Calculated properties

Task: estimate the PBEsol result for AuSi (Pnma) (remark: without LO-TO splitting).
Answer: maximum zone-center phonon frequency (no LO-TO splitting) 325 cm⁻¹